compound, symmetry, method, remark, result
Ni11Zn, C2/m, DFT-r2SCAN, -, mass per unit volume 9.22 g/cm^3; formation energy with respect to competing phases 9 meV per atom; crystal binding energy relative to isolated atoms 4.42 eV atom⁻¹; Fermi-level density of states 1.04 per eV per atom
BaAg2S2, P-3m1, DFT-HSE06, -, enthalpy of formation -1.03 eV atom⁻¹
Ca4NiO5, C2/m, r2SCAN+U, the magnetic order is undecided, maximum local magnetic moment 1.72 Bohr magnetons; net magnetization 0.18 T; magnetic energy difference ΔE = E_other − EFM (lowest-energy other order) 0.0 meV per magnetic atom
Pb2BrCl3, Pmc2_1, DFT-r2SCAN, -, r2SCAN electronic dielectric constant 4.33
MgAu4, I4/m, DFT-PBE, -, mass per unit volume 15.11 g/cm^3; formation energy with respect to competing phases 0 meV per atom; crystal binding energy relative to isolated atoms 3.07 eV atom⁻¹; Fermi-level density of states 0.29 per eV per atom
selenium disulfide, C2, HSE06+D3, -, total magnetic moment per atom 0.00 μB/atom
rhenium tetrachloride, P2/c, r2SCAN+rVV10, -, calculated Eg^dir 1.43 eV
Ni6Si2B, P-62m, the RPA on formation and cohesion (on PBEsol's orbitals), -, formation energy in the random phase approximation -0.38 eV atom⁻¹